First-principles data

Q: What does DFT-r2SCAN give for MgGa$_2$ (Pnma, No. 62)?
A: The mass density is 4.97 g/cc, the E$_{coh}$ is 2.52 eV atom⁻¹ and the DOS at the Fermi level is 0.333 per eV per atom.

Task: estimate the DFT-r2SCAN result for BaBePb$_3$ (Pm$\bar{3}$m, No. 221).
Answer: spectral bandwidth of optical hyperbolicity 0.00 eV, CIELAB chroma 5, lightness L* 89, a* value 2, color coordinate b* 4 and minimum plasma frequency over polarization directions 6.09 eV

Q: What does DFT-r2SCAN give for Y2Ti3MoO12 (P21/c)?
A: The net magnetization is 0.00 μ_B/atom.

Q: What does DFT-r2SCAN give for HgTe$_2$O$_5$ (Pbcn, No. 60)?
A: The volume is 17.5 Å^3/atom.